DFT results

When a freestanding (100)-oriented antipolar Pbca ZrO2 thin film with a thickness of 2 cation layers (indices defined for lattice constants 10.1, 5.3, 5.1 Å, nothing adsorbed) is calculated with r2SCAN on r2SCAN+rVV10 geometries (remark: not checked against measurements; it may have no barrier to the lower form; only metastable), the surface formation energy (mean of both faces) is 1.7 J/m^2, the relative energy ΔE referenced to monoclinic P21/c bulk is 1481.2 meV per cation and the absolute value of the vacuum-level discontinuity across the film is 0.00 eV.

We ran PBEsol on r2SCAN+rVV10 geometries on an unsupported (011) nanosheet comprising 4 cationic layers of orthorhombic Pca21-Hf0.5Zr0.5O2 (P ∥ c, alternating Hf/Zr planes, 3 H2O(ads) per face and 1 H⁺ moved (P+ face → P− face) per 37 Å²) (remark: not checked against measurements) and found that its surface formation energy (mean of both faces, relative to the crystal and free H2O at 0 K) is -0.3 J/m^2 and its energy above the monoclinic bulk (space group P21/c), with H2O referenced to the free molecule at 0 K is -103.6 meV per cation.